DFT results

Q: What does r2SCAN+rVV10 give for AuKPo₂ in #127?
A: The calculated minimum vertical gap between the valence and conduction bands is 0.82 eV.